GAM run on Rb7Au5O2 (Immm), neutral O vacancy, 28-atom cell, from the pure elements (remark: doubtful: it includes the strain energy of another functional's geometry) finished: formation energy E_f = 3.05 eV
BEEF-vdW run on HgTe (P3221), Na substituting for Hg, 1 in 12 finished: calculated largest spacing between adjacent energy levels near the Fermi level = 0.593 eV, calculated HOMO-LUMO gap = 0.000 eV [observed: undoped HgTe (F-43m): band gap = 0.0 eV (300 K)]
r2SCAN meta-GGA run on hafnium ruthenium silicide HfRu₂Si₂ (I4/mmm), (100) facet, 6.1 Å slab finished: work function = 4.66 eV
r2SCAN meta-GGA run on HfAuIn intermetallic (Cmcm), (001) facet, 5.1 Å slab finished: D(E) averaged from about 0.2 eV below to about 0.2 eV above EF = 0.746 states/eV per atom
HISS run on In3GaAlSb5 (Imm2), (100) surface, 9.0 Å film finished: calculated lowest direct band-gap energy E_dir = 1.362 eV
GGA-PBEsol run on Ti₅Co₆Zn intermetallic (Immm) finished: speed of sound (longitudinal, polycrystalline) = 6.119 km/s, vt (polycrystal) = 3.087 km/s, Debye characteristic temperature from elastic data = 444.8 K
r2SCAN+SOC run on Zr2Ta3Ge4 (P21/c), Nb substituting for Ta (14-fold site), 1 in 12 finished: D(E) averaged from about 0.4 eV below to about 0.4 eV above EF = 0.354 states/eV per atom
HSE06 hybrid DFT run on Ru6GeSi5 (Pmmm), neutral Si vacancy (site 1 of 3), 24-atom cell finished: D(E) averaged from about 0.4 eV below to about 0.4 eV above EF = 0.192 states/eV per atom
HSE06 hybrid DFT run on Zr₄Fe₂Pt₂Sb₃As (C2) finished: average volume per atom = 19.3 Å³/atom
GGA-PBEsol run on RuPt₈ intermetallic (I4/mmm), (110) facet, 17.6 Å slab finished: work function = 5.73 eV
rVV10 run on Y₂GeCl₂ (P3̄m1) finished: G_VRH = 19.18 GPa, VRH-averaged elastic modulus E = 48.27 GPa, elastic modulus C11 = 81.21 GPa, elastic modulus C12 = 26.45 GPa, elastic modulus C13 = 19.37 GPa, elastic modulus C33 = 35.08 GPa
PET-OMAD-S (machine-learned potential) run on copper indium aluminum telluride Cu₂InAlTe₄ (I4̄2m), (100) facet, 15.2 Å slab finished: γ_surf = 0.57 J/m2